Computed values

Experimentally, Ga2Mg (phase not stated) has a formation enthalpy of -34.2 kJ/mol (referred to solid Mg and solid Ga). r2SCAN predicts that Ga₂Mg (space group P6₃/mmc, hexagonal) has a ΔHf of -0.15 eV per atom.

r2SCAN shifted to the HSE06 gap gives Rb2TlSbF6 (space group R3) a long-wavelength limit of the optical refractive index n∞ of 1.63, a high-frequency dielectric constant of 2.67, an optical constant n at 589 nm of 1.66, a long-wavelength birefringence of 0.024, a birefringence (λ = 589 nm) of 0.029 and a νd of 31.